Within WC, monoclinic MnPdSb4 (P2/m) (up-down-up-down spin configuration) (remark: doubtful: it includes the strain energy of another functional's geometry) is found to have an energy relative to the parallel start of 7.036 meV per Mn atom. orthorhombic KLa2MnO5 (Immm) (120° spin spiral) was studied in DFT-LDA (remark: doubtful), where its energy relative to the parallel start equals 128.1 meV per Mn atom. Within GGA-PBEsol, trigonal MnIr3Al2 (P-3m1) (90° spin spiral) (remark: doubtful) is found to have an energy relative to the parallel start of 51.18 meV per Mn atom. Within DFT-LDA, Tl2CuMnCl6 (C2/m) (spins 120° spiral) (remark: doubtful) is found to have an energy relative to the parallel start of 72.14 meV per Mn atom. Within LDA+U, MnSb4Se7 (C2/m) (spins up-up-down) (remark: doubtful) is found to have an energy relative to the parallel start of -0.466 meV per Mn atom. rhombohedral K2MnGeF6 (R-3) (120° spin spiral) was studied in HSE (remark: doubtful: the k-mesh, or the interpolation on it, may be too coarse), where its energy relative to the parallel start equals -3.685 meV per Mn atom. cubic Mn3Pt (Pm-3n) (120° spin configuration) was studied in DFT-LDA (remark: doubtful), where its energy relative to the parallel start equals -5.730 meV per Mn atom. Within r²SCAN, tetragonal TaMnIr2 (P4/mmm) (up-up-down spin configuration) (remark: doubtful) is found to have an energy relative to the parallel start of 29.07 meV per Mn atom. Within HSE, ThMn2Si2 (I4/mmm) (spins up-up-down) (remark: doubtful: it includes the strain energy of another functional's geometry) is found to have an energy relative to the parallel start of 213.1 meV per Mn atom. tetragonal MnIr3 (I4/mmm) (120° spin spiral) was studied in HSE (remark: doubtful), where its energy relative to the parallel start equals -107.2 meV per Mn atom. Cu2MnSn (Fm-3m) (spins up-up-down-down) was studied in GGA-PBEsol (remark: doubtful), where its energy relative to the parallel start equals 73.48 meV per Mn atom. cubic Mn4Ir3PtSn4 (P-43m) (up-up-down-down antiferromagnetic order) was studied in optPBE-vdW (remark: doubtful), where its energy relative to the parallel start equals -70.72 meV per Mn atom. trigonal manganese diselenide (P-3m1) (120° spin spiral) was studied in rev-vdW-DF2 (remark: doubtful), where its energy relative to the parallel start equals 12.02 meV per Mn atom. cubic ZrMn4In (F-43m) (up-up-down-down antiferromagnetic order) was studied in r²SCAN (remark: doubtful), where its energy relative to the parallel start equals 27.57 meV per Mn atom. monoclinic Ge2MnSe4 (C2/m) (up-up-down spin configuration) was studied in optB86b-vdW (remark: doubtful), where its energy relative to the parallel start equals 4.743 meV per Mn atom. cubic manganese monogermanide (P213) (up-up-down-down antiferromagnetic order) was studied in DFT-LDA (remark: doubtful: it includes the strain energy of another functional's geometry), where its energy relative to the parallel start equals -4.692 meV per Mn atom. cubic LiMnAu2 (Fm-3m) (spin arrangement: tetrahedral) was studied in GGA-PBEsol (remark: doubtful), where its energy relative to the parallel start equals 25.49 meV per Mn atom. Within AM05, trigonal MnNi3Ga2 (P-3m1) (up-up-down spin configuration) (remark: doubtful) is found to have an energy relative to the parallel start of 4.616 meV per Mn atom. trigonal MnTiSb2 (P-3m1) (120° spin spiral) was studied in r²SCAN (remark: doubtful), where its energy relative to the parallel start equals 117.5 meV per Mn atom. PbMnWO6 (P312) (spins up-up-down-down) was studied in HSE (remark: doubtful: the k-mesh, or the interpolation on it, may be too coarse), where its energy relative to the parallel start equals 0.600 meV per Mn atom. hexagonal Y3Ni2MnAl3 (P-62m) (120° spin spiral) was studied in GGA-PBEsol (remark: doubtful), where its energy relative to the parallel start equals -25.55 meV per Mn atom. Within HSE, hexagonal MnNiGe (P63/mmc) (90° spin spiral) (remark: doubtful) is found to have an energy relative to the parallel start of 53.82 meV per Mn atom. orthorhombic LaMnGe (Pmmn) (90° spin spiral) was studied in r²SCAN (remark: doubtful), where its energy relative to the parallel start equals -71.01 meV per Mn atom. Within DFT-LDA, Mn2C (Pnnm) (spins 90° spiral) (remark: doubtful) is found to have an energy relative to the parallel start of -0.001 meV per Mn atom.